ordered PtS$_{1.6}$Se$_{0.4}$ (space group P$\bar{3}$m1, trigonal) (uniaxial [1$\bar{1}$00] strain of +3%, laterally clamped) was studied in r²SCAN+D3(BJ), where its calculated smallest direct gap equals 0.865 eV.
Zn$_6$TeS$_5$ (space group P31m, trigonal) was studied in PBE0, where its calculated smallest direct gap equals 3.590 eV.